Simulation summary

[r²SCAN+rVV10] O adsorbed on clean Al(110), coverage 4.4 nm⁻², surface unit cell of 0.90 nm² (remark: a rebuilt layer, which a real surface needn't reach; from a provisional projection): ⟨ICOHP⟩ of intact Al–Al back bonds, before modification, surface Al sites taking up 1 added O = -1.94 eV, ICOHP_avg,after of retained Al–Al back bonds for surface Al coordinated by 1 added O = -1.83 eV